Computed values

Calculations on ScAuGa in #186 ((0001) biaxial strain, ε∥ = +1.6%, ε⊥ = 0) with PBE yield a mean density of states in a window of roughly ±0.2 eV centred on EF of 0.721 states/eV per atom, a strain-induced change in total energy of 7.782 meV/atom and a mean biaxial stress (tension positive) of 4.138 GPa. With PBEsol, we obtain for ThAu in #63 (+1.5% isotropic strain within the (001) plane) a mean density of states in a window of roughly ±0.2 eV centred on EF of 1.051 states/eV per atom, an average vF of 3.446 10⁵ m/s, a strain-induced change in total energy of 3.703 meV/atom and a mean biaxial stress (tension positive) of 1.575 GPa. Calculations on CoCuAl₆ in #187 (under 2.5 GPa pressure) with PBE (remark: doubtful) yield a mean density of states in a window of roughly ±0.2 eV centred on EF of 0.374 states/eV per atom. With SCAN, we obtain for CdCuO₂ in #160 (uniaxial strain ∥ [0001]: +1%, transverse dimensions constant) a mean density of states in a window of roughly ±0.2 eV centred on EF of 0.567 states/eV per atom, an average vF of 1.769 10⁵ m/s, a spin polarization near EF of -93.56 % and a maximum spin magnetic moment on a single atom of 0.622 Bohr magnetons. Calculations on InTe2 in P-3m1 (+2% biaxial strain in the (001) plane, other dimensions held) with PBEsol yield a mean density of states in a window of roughly ±0.2 eV centred on EF of 0.606 states/eV per atom. With PBEsol, we obtain for Ba₃Mg₂Bi₃ in #115 (under 6 GPa pressure) (remark: doubtful: the average over energy may be far from the value at the Fermi level itself, and can even change the other way) a mean density of states in a window of roughly ±0.2 eV centred on EF of 0.383 states/eV per atom. Calculations on Ba₂TiVS₆ in #164 with r²SCAN+rVV10 (remark: doubtful) yield a mean density of states in a window of roughly ±0.2 eV centred on EF of 0.214 states/eV per atom. With LDA, we obtain for AuLiGa in #216 a mean density of states in a window of roughly ±0.2 eV centred on EF of 0.415 states/eV per atom, an average vF of 9.024 10⁵ m/s, an elastic stiffness constant C11 of 78.68 GPa, an elastic stiffness constant C12 of 72.97 GPa and an elastic stiffness constant C44 of 0.10 GPa. Calculations on SnTeO₅ in #38 (fixed SnWO₅ cell) with PBEsol (remark: doubtful) yield a mean density of states in a window of roughly ±0.2 eV centred on EF of 0.110 states/eV per atom. With r²SCAN+rVV10, we obtain for WReS₄ in #187 (under 6 GPa pressure) a mean density of states in a window of roughly ±0.2 eV centred on EF of 0.549 states/eV per atom. With PBE, we obtain for PdIr₃Ge₂Si₂ in #6 a mean density of states in a window of roughly ±0.2 eV centred on EF of 0.279 states/eV per atom. With PBE, we obtain for Ga₂Al₂N₃As in #156 (+2.4% shear deformation between [0001] and [11̄00]) (remark: doubtful: the average over energy may be far from the value at the Fermi level itself, and can even change the other way) a mean density of states in a window of roughly ±0.2 eV centred on EF of 0.112 states/eV per atom.